Relaxed structures from a DFT study of these cases:
- an N dangling bond (backed by two Ga and one Al) with Se in place of the N near the interface of Al2O3 on Al0.25Ga0.75N(0001)
- an N dangling bond (backed by two Ga and one Al) near the interface of Al2O3 on Al0.25Ga0.75N(0001)

They can include metastable forms and reference structures, such as a clean host or a free molecule. Learned potentials proposed many of the starting structures, and made any amorphous part.

A periodic cell (Al71Ga56H3N74O79Se), relaxed in HSE06:
284
Lattice="11.4785 0 0 -0.4415 11.47 0 -0.3357 -0.4538 23.5157" pbc="T T T"
N 3.497 0.875 0.02
N 5.577 3.18 0.054
N 2.546 3.935 0.133
N 10.906 4.747 0.132
N 7.863 5.488 0.075
N 0.777 10.164 0.075
N 0.345 1.703 0.218
N 8.701 2.391 0.158
N 4.783 6.27 0.224
N 6.899 8.606 0.203
N 6.538 0.184 0.33
N 9.977 7.861 0.332
N 3.981 9.38 0.261
N 9.1 10.935 0.342
Al 5.171 1.464 0.733
Ga 2.189 2.139 0.736
Ga 7.342 3.721 0.692
Ga 10.436 2.983 0.77
Ga 4.326 4.456 0.779
Ga 1.181 5.091 0.832
Ga 9.574 5.999 0.82
Ga 6.586 6.758 0.79
Ga 2.562 10.629 0.77
Ga 10.933 11.381 0.824
Al 8.271 0.727 0.897
Al 3.666 7.622 0.871
Ga 0.242 8.464 0.861
Ga 8.631 9.114 0.913
Al 5.679 9.874 0.876
N 5.165 1.395 2.684
N 2.147 2.162 2.715
N 10.504 2.966 2.724
N 7.394 3.729 2.698
N 4.312 4.49 2.74
N 6.53 6.803 2.749
N 3.418 7.568 2.731
N 2.547 10.669 2.732
N 8.234 0.687 2.776
N 1.233 5.284 2.762
N 9.612 6.016 2.775
N 0.381 8.318 2.785
N 8.718 9.098 2.83
N 5.66 9.899 2.764
N 10.938 11.377 2.767
Al 3.44 0.931 3.349
Ga 5.637 3.193 3.328
Al 1.683 7.045 3.335
Al 6.497 0.19 3.354
Ga 0.359 1.7 3.371
Ga 8.725 2.478 3.37
Ga 2.553 3.965 3.358
Ga 10.938 4.743 3.395
Ga 7.832 5.502 3.369
Ga 4.762 6.277 3.363
Ga 10.057 7.808 3.392
Ga 6.949 8.583 3.419
Ga 3.868 9.379 3.361
Ga 0.805 10.126 3.406
Ga 9.155 10.895 3.408
N 1.665 7.036 5.248
N 6.519 0.181 5.253
N 3.403 0.897 5.265
N 0.31 1.723 5.326
N 8.78 2.477 5.327
N 5.644 3.214 5.287
N 2.544 3.975 5.306
N 7.811 5.544 5.322
N 4.795 6.314 5.317
N 10.034 7.839 5.339
N 3.838 9.389 5.307
N 0.824 10.128 5.349
N 10.925 4.707 5.35
N 6.987 8.564 5.368
N 9.17 10.841 5.358
Ga 8.283 0.681 5.936
Ga 5.174 1.431 5.91
Ga 7.413 3.734 5.927
Ga 4.32 4.506 5.897
Ga 1.224 5.258 5.946
Ga 9.603 6.027 5.929
Al 6.53 6.807 5.918
Ga 3.425 7.581 5.912
Ga 0.35 8.325 5.933
Al 8.734 9.087 5.939
Ga 5.631 9.87 5.923
Al 2.55 10.633 5.931
Ga 11.387 -0.081 5.971
Ga 2.095 2.192 5.954
Al 10.502 2.958 5.957
N 4.271 4.496 7.836
N 6.534 6.807 7.803
N 8.755 9.099 7.834
N 2.568 10.608 7.83
N -0.056 -0.051 7.926
N 8.285 0.706 7.893
N 5.16 1.446 7.859
N 2.059 2.228 7.929
N 10.5 2.905 7.865
N 7.438 3.701 7.877
N 1.253 5.229 7.923
N 9.619 6.013 7.868
N 3.432 7.622 7.865
N 0.351 8.314 7.882
N 5.586 9.877 7.868
Ga 5.627 3.236 8.445
Ga 4.758 6.3 8.416
Ga 6.963 8.619 8.443
Ga 6.501 0.193 8.509
Ga 3.397 0.922 8.515
Al 0.332 1.689 8.548
Al 8.75 2.45 8.465
Al 2.573 3.972 8.48
Ga 10.91 4.72 8.507
Ga 7.842 5.524 8.472
Ga 1.681 7.054 8.508
Ga 10.061 7.794 8.507
Al 3.857 9.378 8.47
Ga 0.811 10.093 8.538
Ga 9.196 10.886 8.506
N 8.778 2.472 10.346
N 4.77 6.279 10.335
N 5.605 3.271 10.379
N 2.654 3.981 10.39
N 7.813 5.538 10.419
N 6.94 8.699 10.376
N 3.856 9.413 10.366
N 6.462 0.207 10.469
N 3.369 0.891 10.482
N 0.306 1.681 10.497
N 10.879 4.7 10.476
N 1.696 7.029 10.48
N 10.065 7.76 10.453
N 0.853 10.043 10.501
N 9.217 10.883 10.451
Ga 7.406 3.717 10.919
Ga 1.237 5.201 10.891
Ga 5.124 1.514 11.031
Al 10.461 2.933 11.043
Al 4.385 4.562 10.987
Ga 6.505 6.866 10.961
Ga 3.498 7.597 10.973
Ga 8.75 9.106 11.002
Al 5.595 9.907 10.99
Ga 8.284 0.689 11.059
Ga 2.087 2.231 11.067
Ga 0.343 8.255 11.147
Al 2.555 10.6 11.111
Ga -0.057 -0.185 11.184
Ga 9.541 6.011 11.173
H 8.325 0.716 12.598
O 7.336 3.364 12.748
O 1.164 4.992 12.719
O 6.607 7.346 12.724
O 5.332 9.904 12.729
O 4.738 2.022 12.847
O 4.739 4.761 12.751
O 3.882 7.476 12.774
O 9.076 8.953 12.821
O 10.409 2.977 12.866
O 2.593 10.782 12.906
O 1.881 2.429 12.986
O 9.011 6.109 13.006
O 0.242 7.87 13.047
O -0.237 10.72 12.986
Al 5.692 3.382 13.627
Al 8.165 7.642 13.559
Al 8.759 2.846 13.745
Al 0.515 3.564 13.665
Al 5.328 8.291 13.695
Al 3.998 6.037 13.799
Al 0.843 6.37 13.786
Al 4.165 10.732 13.835
Al 10.58 9.187 13.946
Al 3.325 2.162 13.986
Al 1.142 11.148 14.186
O 8.697 1.277 14.619
O -0.357 5.35 14.595
O 2.415 6.169 14.652
O 6.973 8.56 14.749
O 5.551 0.397 14.813
O 4.156 3.529 14.845
Al 9.34 5.701 14.796
O 5.112 6.777 14.911
O 4.248 9.302 14.867
O 3.107 0.682 14.988
O 9.028 3.952 15.043
O 9.602 7.6 14.984
O 0.444 0.796 15.056
O 6.697 2.907 15.08
O 0.75 9.645 15.122
O 9.483 10.19 15.109
Al 10.172 0.441 15.255
Al 7.052 1.081 15.431
O 0.857 3.346 15.393
O 7.527 5.85 15.526
Al 8.014 9.539 15.835
Al 6.517 7.237 16.004
Al 7.508 4.135 16.176
Al -0.109 4.733 16.327
Al 4.523 0.749 16.352
Al 2.362 6.344 16.424
O 7.282 11.008 16.401
Al 0.554 1.922 16.549
Al 4.359 3.857 16.589
Al 4.03 9.027 16.557
O 2.513 8.098 16.731
O 10.316 1.269 16.778
O 9.753 5.685 16.8
Al 0.988 9.108 16.773
O 0.75 6.128 16.879
Al 9.646 7.466 16.906
O 6.161 1.33 17.03
O 7.989 8.17 16.972
O 3.824 2.26 17.13
O 5.938 4.415 17.227
O 5.313 7.944 17.217
O 3.277 5.11 17.292
O 10.805 8.774 17.298
O 3.953 10.659 17.294
O -0.201 3.393 17.537
O 8.498 3.695 17.657
Al 7.173 0.283 17.924
Al 9.621 2.377 17.947
O 1.512 1.32 17.988
O 1.551 9.803 18.364
Al 9.087 5.237 18.542
O 8.494 1.1 18.649
Al 3.263 2.23 18.805
O 9.716 7.108 18.838
Al 5.058 7.588 18.937
Al 5.891 4.55 19.047
Al 10.275 9.2 18.973
Al 1.514 -0.08 19.102
O 5.904 10.71 19.081
O 2.102 3.585 19.21
O 8.679 10.009 19.23
Al 4.086 10.573 19.211
O -0.638 10.913 19.19
Al 0.277 3.364 19.327
Al 2.931 5.214 19.253
O 4.653 5.924 19.299
O 3.737 8.737 19.252
O 10.657 4.834 19.445
O 1.685 6.562 19.389
O 3.392 0.521 19.463
O 10.562 2.057 19.479
O 4.789 3.193 19.52
Al 1.932 8.375 19.527
Al 9.846 0.39 19.571
O 7.534 5.12 19.566
Al -0.207 6.561 19.696
Al 7.099 9.612 19.737
O 6.463 8.032 19.824
O 0.097 8.411 19.97
O 1.556 -0.291 21.024
O 6.689 1.979 21.229
O 0.537 3.54 21.222
O 3.095 4.98 21.163
O 4.007 10.556 21.188
O 9.279 0.527 21.296
O 2.052 8.724 21.305
O 3.406 2.194 21.425
Al 5.212 2.855 21.401
O 5.8 4.672 21.419
O 10.64 6.237 21.405
Al 3.18 0.377 21.542
O 8.911 3.744 21.468
Al 7.587 5.047 21.502
O 7.216 9.682 21.511
O 7.952 6.852 21.619
O 4.789 7.559 21.617
O 10.004 9.199 21.643
Al 0.453 9.56 21.629
Al 10.561 4.438 21.73
Al 8.304 2.027 21.775
Al 2.234 3.541 21.757
Al 6.583 8.006 21.767
Al 4.475 5.802 21.864
Al 3.67 8.955 21.903
Al 9.566 7.465 22.016
Al 8.73 10.399 22.036
H 0.005 1.221 22.715
H 6.228 -0.29 22.822
Se 1.394 6.613 23.19

A periodic cell (Al71Ga56H3N74O79Se, charge +1, net moment 1 μB), relaxed in HSE06:
284
Lattice="11.4785 0 0 -0.4415 11.47 0 -0.3357 -0.4538 23.5157" pbc="T T T"
N 3.493 0.882 0.016
N 8.696 2.389 0.15
N 5.569 3.183 0.056
N 2.543 3.961 0.116
N 10.89 4.737 0.105
N 7.849 5.486 0.072
N 0.794 10.125 0.068
N 0.348 1.687 0.206
N 4.759 6.274 0.209
N 6.909 8.603 0.198
N 6.541 0.192 0.32
N 9.996 7.847 0.325
N 3.998 9.398 0.25
N 9.104 10.928 0.334
Al 5.171 1.467 0.735
Ga 2.183 2.137 0.733
Ga 7.337 3.716 0.693
Ga 10.424 2.969 0.761
Ga 4.326 4.459 0.782
Ga 1.13 5.037 0.845
Ga 9.563 5.991 0.818
Ga 6.589 6.765 0.792
Ga 2.571 10.633 0.771
Ga 10.931 11.366 0.823
Al 8.273 0.725 0.893
Al 3.716 7.668 0.886
Ga 0.236 8.455 0.89
Ga 8.64 9.111 0.912
Al 5.697 9.888 0.871
N 5.165 1.396 2.68
N 2.146 2.167 2.703
N 10.505 2.966 2.711
N 7.393 3.728 2.693
N 4.309 4.494 2.735
N 1.227 5.29 2.746
N 6.525 6.804 2.741
N 3.415 7.574 2.722
N 2.548 10.671 2.726
N 8.238 0.684 2.769
N 9.609 6.014 2.767
N 0.385 8.313 2.788
N 8.722 9.094 2.823
N 5.663 9.9 2.756
N 10.942 11.372 2.759
Al 3.441 0.934 3.35
Ga 5.637 3.193 3.33
Al 1.687 7.045 3.347
Al 6.5 0.192 3.356
Ga 0.358 1.7 3.37
Ga 8.724 2.475 3.371
Ga 2.557 3.965 3.362
Ga 10.927 4.741 3.403
Ga 7.827 5.499 3.371
Ga 4.762 6.275 3.37
Ga 10.053 7.802 3.402
Ga 6.95 8.585 3.422
Ga 3.873 9.389 3.37
Ga 0.81 10.129 3.415
Ga 9.156 10.893 3.41
N 1.666 7.035 5.247
N 6.519 0.182 5.25
N 3.401 0.899 5.26
N 0.31 1.723 5.319
N 8.78 2.478 5.322
N 5.642 3.216 5.284
N 2.541 3.978 5.3
N 10.925 4.707 5.347
N 7.809 5.545 5.317
N 4.793 6.316 5.314
N 10.035 7.838 5.34
N 3.839 9.39 5.306
N 0.824 10.127 5.348
N 6.987 8.565 5.364
N 9.171 10.84 5.354
Ga 8.283 0.682 5.94
Ga 5.173 1.432 5.913
Ga 7.412 3.734 5.93
Ga 4.319 4.507 5.902
Ga 9.601 6.027 5.936
Al 6.53 6.808 5.921
Ga 3.425 7.583 5.92
Ga 0.351 8.325 5.941
Al 8.734 9.088 5.945
Ga 5.633 9.872 5.928
Al 2.55 10.635 5.937
Ga 11.386 -0.08 5.976
Ga 2.093 2.192 5.958
Al 10.501 2.957 5.96
Ga 1.222 5.259 5.955
N 4.27 4.498 7.835
N 6.534 6.808 7.803
N 8.755 9.1 7.834
N 2.567 10.609 7.83
N -0.056 -0.05 7.926
N 8.285 0.707 7.891
N 5.16 1.448 7.858
N 2.059 2.23 7.927
N 10.5 2.906 7.864
N 7.438 3.702 7.876
N 1.252 5.23 7.923
N 9.619 6.013 7.869
N 3.431 7.623 7.866
N 0.352 8.315 7.884
N 5.586 9.878 7.868
Ga 5.627 3.237 8.448
Ga 4.758 6.301 8.421
Ga 6.963 8.619 8.448
Ga 6.501 0.194 8.512
Ga 3.397 0.924 8.518
Al 8.749 2.451 8.469
Al 2.572 3.973 8.486
Ga 10.909 4.72 8.513
Ga 7.841 5.525 8.477
Ga 1.68 7.054 8.516
Ga 10.06 7.795 8.513
Al 3.857 9.379 8.475
Ga 0.811 10.095 8.543
Ga 9.195 10.888 8.51
Al 0.331 1.691 8.552
N 8.778 2.473 10.348
N 4.769 6.281 10.337
N 5.605 3.273 10.38
N 2.652 3.983 10.393
N 7.813 5.539 10.421
N 6.941 8.699 10.377
N 3.855 9.414 10.369
N 6.462 0.208 10.469
N 3.369 0.893 10.483
N 0.306 1.683 10.498
N 10.878 4.701 10.479
N 1.695 7.029 10.484
N 10.065 7.762 10.456
N 0.852 10.045 10.504
N 9.216 10.886 10.453
Ga 7.407 3.719 10.922
Ga 1.236 5.202 10.898
Ga 5.126 1.515 11.033
Al 10.46 2.934 11.046
Al 4.385 4.564 10.99
Ga 6.505 6.867 10.964
Ga 3.497 7.598 10.978
Ga 8.749 9.109 11.005
Al 5.596 9.908 10.991
Ga 8.283 0.691 11.063
Ga 2.087 2.231 11.069
Al 2.555 10.602 11.113
Ga -0.057 -0.182 11.188
Ga 9.541 6.013 11.175
Ga 0.342 8.258 11.15
H 8.322 0.718 12.602
O 1.156 4.99 12.727
O 6.605 7.346 12.727
O 5.334 9.901 12.729
O 4.743 2.024 12.848
O 7.34 3.369 12.753
O 4.739 4.763 12.753
O 3.877 7.474 12.778
O 9.075 8.959 12.825
O 10.411 2.979 12.871
O 2.594 10.789 12.908
O 1.882 2.427 12.99
O 9.01 6.114 13.007
O -0.237 10.727 12.991
O 0.24 7.877 13.05
Al 5.695 3.386 13.626
Al 8.163 7.647 13.559
Al 8.762 2.85 13.749
Al 0.52 3.554 13.666
Al 5.325 8.288 13.694
Al 3.994 6.035 13.805
Al 0.841 6.375 13.787
Al 4.168 10.73 13.831
Al 10.58 9.196 13.944
Al 3.331 2.16 13.983
Al 1.144 11.154 14.189
O 8.698 1.282 14.625
O -0.359 5.375 14.614
O 2.409 6.169 14.662
O 5.551 0.395 14.812
O 4.153 3.532 14.844
Al 9.337 5.707 14.792
O 6.97 8.56 14.755
O 5.108 6.776 14.917
O 4.243 9.301 14.863
O 3.106 0.686 14.993
O 9.592 7.602 14.992
O 0.444 0.8 15.065
O 6.697 2.911 15.083
O 9.033 3.957 15.05
O 0.754 9.65 15.127
O 9.485 10.192 15.116
Al 10.172 0.443 15.259
Al 7.051 1.084 15.429
O 0.841 3.353 15.401
O 7.53 5.853 15.534
Al 8.013 9.541 15.835
Al 6.515 7.238 16.004
Al 7.509 4.138 16.176
Al 4.52 0.747 16.344
Al -0.118 4.738 16.332
Al 2.356 6.338 16.431
O 7.28 11.011 16.402
Al 4.027 9.023 16.549
Al 0.548 1.928 16.551
Al 4.36 3.855 16.584
O 2.512 8.093 16.744
O 10.315 1.272 16.786
O 9.75 5.69 16.825
Al 0.991 9.11 16.773
O 0.754 6.112 16.919
Al 9.64 7.47 16.902
O 6.154 1.331 17.029
O 7.988 8.178 16.984
O 3.82 2.26 17.125
O 5.935 4.417 17.224
O 5.31 7.946 17.221
O 3.28 5.107 17.303
O 10.812 8.765 17.303
O 3.949 10.655 17.294
O -0.211 3.403 17.552
O 8.491 3.697 17.667
Al 7.166 0.284 17.921
O 1.509 1.335 18.003
Al 9.611 2.377 17.951
O 1.559 9.805 18.367
Al 9.081 5.238 18.549
O 8.486 1.097 18.653
Al 3.249 2.226 18.791
O 9.724 7.111 18.864
Al 5.061 7.587 18.936
Al 5.889 4.547 19.034
Al 10.275 9.198 18.971
Al 1.514 -0.081 19.099
O 5.901 10.706 19.08
O 2.101 3.583 19.228
Al 2.934 5.211 19.24
O 8.684 10.009 19.241
Al 4.083 10.573 19.198
O -0.636 10.913 19.19
Al 0.276 3.348 19.326
O 4.656 5.925 19.315
O 3.74 8.734 19.276
O 1.689 6.561 19.398
O 3.389 0.523 19.467
O 10.552 2.054 19.484
O 4.784 3.195 19.518
O 10.639 4.825 19.504
Al 1.939 8.372 19.522
Al 9.842 0.385 19.566
O 7.526 5.123 19.568
Al -0.192 6.565 19.687
Al 7.099 9.61 19.73
O 6.47 8.025 19.825
O 0.108 8.422 19.972
O 1.563 -0.31 21.025
O 6.681 1.971 21.231
O 0.536 3.517 21.226
O 3.092 4.983 21.157
O 3.999 10.554 21.185
O 9.279 0.528 21.296
O 2.049 8.677 21.331
O 3.408 2.192 21.431
Al 5.208 2.854 21.384
O 5.799 4.665 21.426
O 10.715 6.264 21.433
Al 3.182 0.376 21.53
O 8.9 3.747 21.465
Al 7.58 5.042 21.49
O 7.216 9.679 21.507
O 7.973 6.843 21.618
O 4.801 7.558 21.623
O 10.009 9.199 21.646
Al 0.45 9.549 21.607
Al 2.236 3.536 21.722
Al 10.558 4.438 21.675
Al 8.299 2.024 21.763
Al 4.479 5.802 21.834
Al 6.597 8 21.755
Al 3.681 8.953 21.887
Al 9.581 7.466 22.005
Al 8.729 10.398 22.025
H 0.005 1.21 22.701
H 6.231 -0.279 22.811
Se 1.448 6.579 23.151

A periodic cell (Al71Ga56H3N74O79Se, charge +2), relaxed in HSE06:
284
Lattice="11.4785 0 0 -0.4415 11.47 0 -0.3357 -0.4538 23.5157" pbc="T T T"
N 3.488 0.883 0.02
N 5.57 3.184 0.074
N 2.543 3.951 0.121
N 10.893 4.744 0.117
N 7.849 5.488 0.083
N 0.783 10.146 0.076
N 0.339 1.696 0.215
N 8.691 2.396 0.163
N 4.765 6.275 0.213
N 6.901 8.608 0.205
N 6.533 0.192 0.33
N 9.984 7.856 0.335
N 3.985 9.395 0.255
N 9.096 10.936 0.341
Al 5.162 1.466 0.738
Ga 2.179 2.143 0.733
Ga 7.332 3.724 0.698
Ga 10.424 2.983 0.767
Ga 4.317 4.47 0.777
Ga 1.153 5.087 0.834
Ga 9.563 6.001 0.822
Ga 6.581 6.773 0.792
Ga 2.562 10.635 0.769
Ga 10.923 11.376 0.825
Al 8.264 0.73 0.898
Al 3.678 7.652 0.879
Ga 0.235 8.465 0.88
Ga 8.629 9.121 0.914
Al 5.681 9.886 0.874
N 5.162 1.395 2.689
N 2.142 2.164 2.71
N 10.502 2.966 2.722
N 7.392 3.728 2.705
N 4.308 4.495 2.736
N 6.529 6.804 2.747
N 3.419 7.572 2.731
N 2.546 10.669 2.732
N 8.235 0.685 2.779
N 1.228 5.287 2.755
N 9.612 6.015 2.775
N 0.381 8.316 2.79
N 8.72 9.095 2.83
N 5.661 9.9 2.763
N 10.939 11.375 2.766
Ga 5.63 3.19 3.33
Al 1.687 7.044 3.345
Al 6.496 0.191 3.358
Al 3.438 0.932 3.352
Ga 0.358 1.701 3.374
Ga 8.723 2.475 3.376
Ga 2.552 3.962 3.36
Ga 10.936 4.74 3.404
Ga 7.83 5.499 3.374
Ga 4.762 6.275 3.368
Ga 10.056 7.805 3.402
Ga 6.947 8.585 3.422
Ga 3.87 9.384 3.369
Ga 0.808 10.129 3.414
Ga 9.156 10.895 3.411
N 6.52 0.18 5.257
N 3.402 0.898 5.265
N 0.31 1.72 5.327
N 8.781 2.475 5.331
N 5.644 3.214 5.287
N 2.543 3.974 5.302
N 7.813 5.543 5.322
N 4.796 6.314 5.315
N 1.666 7.035 5.251
N 10.036 7.837 5.345
N 3.84 9.389 5.31
N 10.927 4.705 5.353
N 6.988 8.564 5.37
N 0.824 10.126 5.353
N 9.171 10.839 5.361
Ga 8.282 0.682 5.937
Ga 5.171 1.431 5.911
Ga 7.411 3.735 5.931
Ga 4.318 4.508 5.901
Ga 9.603 6.026 5.938
Al 6.53 6.807 5.922
Ga 3.425 7.582 5.919
Ga 0.351 8.324 5.943
Al 8.733 9.087 5.944
Ga 5.631 9.871 5.926
Al 2.55 10.634 5.939
Ga 11.387 -0.08 5.976
Ga 2.095 2.192 5.961
Al 10.503 2.957 5.965
Ga 1.224 5.258 5.956
N 4.273 4.493 7.835
N 6.538 6.803 7.805
N 8.76 9.094 7.842
N 2.57 10.605 7.834
N -0.052 -0.056 7.934
N 8.29 0.7 7.898
N 5.164 1.442 7.861
N 2.062 2.225 7.93
N 10.503 2.902 7.873
N 7.443 3.696 7.881
N 1.256 5.226 7.925
N 9.623 6.009 7.872
N 3.436 7.618 7.866
N 0.356 8.31 7.887
N 5.592 9.873 7.874
Ga 5.628 3.234 8.447
Ga 4.761 6.294 8.422
Ga 6.501 0.19 8.502
Ga 3.398 0.918 8.522
Al 8.754 2.449 8.466
Al 2.576 3.968 8.488
Ga 10.916 4.718 8.517
Ga 7.846 5.521 8.48
Ga 1.687 7.049 8.517
Ga 10.069 7.787 8.518
Ga 6.965 8.61 8.452
Al 3.858 9.372 8.477
Ga 0.817 10.087 8.549
Ga 9.201 10.882 8.502
Al 0.339 1.688 8.559
N 4.776 6.275 10.336
N 8.782 2.454 10.359
N 5.608 3.267 10.376
N 2.658 3.977 10.393
N 7.82 5.532 10.422
N 6.948 8.693 10.379
N 3.862 9.408 10.368
N 6.471 0.204 10.477
N 3.372 0.887 10.485
N 0.311 1.676 10.503
N 10.883 4.694 10.48
N 1.702 7.025 10.482
N 10.073 7.752 10.459
N 0.858 10.036 10.506
N 9.231 10.871 10.463
Ga 7.404 3.717 10.92
Ga 1.243 5.198 10.9
Ga 8.284 0.679 11.017
Ga 5.119 1.517 11.038
Al 4.387 4.559 10.995
Ga 6.508 6.858 10.972
Ga 3.502 7.594 10.983
Ga 8.752 9.091 11.016
Al 5.598 9.896 10.998
Ga 2.092 2.23 11.079
Al 10.471 2.93 11.054
Al 2.562 10.595 11.118
Ga -0.038 -0.185 11.201
Ga 9.547 6.004 11.189
Ga 0.35 8.25 11.161
H 8.376 0.598 12.599
O 7.342 3.345 12.739
O 1.172 4.995 12.724
O 6.614 7.346 12.727
O 5.338 9.903 12.732
O 4.739 2.024 12.844
O 4.752 4.761 12.753
O 3.889 7.473 12.777
O 9.082 8.946 12.826
O 10.411 2.985 12.87
O 2.594 10.776 12.907
O 1.881 2.431 12.99
O 9.013 6.1 13.014
O 0.248 7.868 13.05
O -0.236 10.723 12.993
Al 5.696 3.379 13.63
Al 8.169 7.636 13.571
Al 0.519 3.573 13.675
Al 5.334 8.289 13.703
Al 8.763 2.873 13.752
Al 4.006 6.034 13.806
Al 0.853 6.372 13.795
Al 4.164 10.727 13.836
Al 3.327 2.159 13.988
Al 10.59 9.178 13.961
Al 1.15 11.144 14.195
O 8.692 1.246 14.522
O -0.349 5.349 14.598
O 2.424 6.166 14.66
O 5.551 0.398 14.802
O 4.168 3.524 14.843
Al 9.35 5.703 14.809
O 6.978 8.561 14.753
O 5.12 6.777 14.915
O 4.251 9.3 14.867
O 3.11 0.676 14.985
O 9.61 7.6 14.987
O 0.451 0.791 15.064
O 6.726 2.904 15.07
O 9.043 3.949 15.063
O 0.749 9.637 15.122
O 9.487 10.189 15.107
Al 10.177 0.44 15.226
Al 7.052 1.077 15.415
O 0.861 3.349 15.401
O 7.537 5.854 15.527
Al 8.017 9.545 15.836
Al 6.522 7.239 16.009
Al 7.51 4.14 16.18
Al 4.523 0.749 16.344
Al -0.104 4.738 16.333
Al 2.365 6.347 16.43
O 7.294 11.028 16.387
Al 0.542 1.931 16.544
Al 4.353 3.857 16.586
Al 4.032 9.027 16.556
O 10.279 1.311 16.73
O 2.517 8.099 16.741
O 9.758 5.688 16.809
Al 0.989 9.106 16.775
O 0.753 6.133 16.886
Al 9.648 7.47 16.909
O 6.158 1.336 17.016
O 7.993 8.179 16.977
O 3.816 2.259 17.119
O 5.933 4.421 17.213
O 5.315 7.947 17.221
O 3.274 5.108 17.303
O 10.807 8.774 17.303
O 3.951 10.662 17.293
O -0.207 3.404 17.547
O 8.488 3.706 17.669
Al 7.168 0.291 17.914
Al 9.608 2.385 17.944
O 1.502 1.334 17.993
O 1.551 9.807 18.366
Al 9.083 5.244 18.547
O 8.488 1.101 18.646
Al 3.234 2.225 18.781
O 9.718 7.104 18.849
Al 5.058 7.593 18.938
Al 5.885 4.557 19.024
Al 10.273 9.211 18.969
Al 1.508 -0.076 19.099
O 5.901 10.716 19.074
O 2.097 3.585 19.23
Al 2.924 5.219 19.244
Al 4.082 10.58 19.201
O -0.644 10.924 19.182
Al 0.271 3.354 19.327
O 4.65 5.929 19.313
O 3.738 8.742 19.267
O 8.68 10.014 19.25
O 1.678 6.567 19.392
O 3.381 0.528 19.465
O 10.551 2.057 19.474
O 4.784 3.199 19.507
O 10.641 4.826 19.489
Al 1.932 8.38 19.523
Al 9.837 0.393 19.572
O 7.52 5.129 19.565
Al -0.205 6.568 19.697
Al 7.092 9.621 19.736
O 6.463 8.035 19.828
O 0.093 8.425 19.976
O 1.549 -0.291 21.026
O 6.666 1.971 21.249
O 0.527 3.522 21.23
O 3.083 4.99 21.161
O 4.004 10.566 21.188
O 9.271 0.537 21.302
O 2.048 8.716 21.312
O 3.409 2.2 21.433
Al 5.195 2.863 21.355
O 5.792 4.667 21.43
O 10.664 6.255 21.422
Al 3.176 0.382 21.526
O 8.89 3.749 21.47
Al 7.573 5.05 21.48
O 7.206 9.688 21.515
O 7.953 6.849 21.628
O 4.791 7.565 21.625
Al 0.447 9.558 21.609
Al 2.228 3.541 21.726
Al 10.548 4.442 21.683
O 10.001 9.205 21.657
Al 8.291 2.03 21.77
Al 4.472 5.809 21.835
Al 6.584 8.009 21.755
Al 3.672 8.964 21.887
Al 9.565 7.471 22.009
Al 8.722 10.404 22.028
H -0.004 1.221 22.71
H 6.221 -0.278 22.82
Se 1.416 6.603 23.172
